Calculated properties

elemental silicon (Si) in Fd-3m, No. 227, ordered alloy with Te substituting for 1 of 16 Si atoms, charge-neutral Si15Te cell with R3m symmetry; r2SCAN (remark: a metastable form, as the cell has a lower one with no load; good to about 1 Å³); volume change per Te atom relative to the pure host: 10.2 Å^3